DFT results

DFT-PBEsol gives a neutral Be vacancy (10-fold site) in Be12W (space group I4/mmm) (52-atom cell, Be-rich) a defect formation energy of 1.57 eV.
r²SCAN+SOC predicts that a neutral C interstitial in Y2PtGa8 (space group P4/mmm) (44-atom cell, from the pure elements) (remark: doubtful: it includes the strain energy of another functional's geometry) has a defect formation energy of 1.55 eV.